Calculations on HCl/Si(111)-(2×2) adatom/rest-atom reconstruction (bare) (coverage 0.65 per nm², intact) with r2SCAN+rVV10 (remark: at best metastable, as a reacted form is lower in r2SCAN+rVV10) yield a shortest H-Si bond length between adsorbate and surface of 2.05 Å and a maximum change in Cl–H bond length upon adsorption of 0.117 Å. Calculations on atomic H adsorbed on Ni/Si-terminated NiSi(111) precovered with 1.9 acac per nm² (1.54 nm² cell, acac: acetylacetonate) with rev-vdW-DF2 yield a minimum adsorbate–surface H–Si distance of 1.51 Å. Calculations on atomic H adsorbed on Si-terminated C54-TiSi2(111) precovered with 3.7 N(CH3)2 per nm² (1.36 nm² cell) with rev-vdW-DF2 yield a minimum adsorbate–surface H–Si distance of 1.60 Å and a minimum adsorbate–surface H–Ti distance of 1.91 Å.